Simulation summary

When GaAl3AsBi3 (P3m1, no. 156) is calculated with SCAN+rVV10, the V/N is 29.4 Å³ per atom.
We ran r2SCAN meta-GGA on Hf2ZrWN4 (Pmm2) and found that its V/N is 11.2 Å³ per atom.
When C2H3AgClN (P2_1/m, no. 11) (at 6 GPa) is calculated with GW (G0W0@r²SCAN), the calculated energy band gap is 4.87 eV.
When K2TiTeO6 (Fm-3m, no. 225) (lattice fixed to that of K2HfTeO6) is calculated with r2SCAN meta-GGA (remark: without LO-TO splitting), the top zone-centre optical mode is 723 1/cm.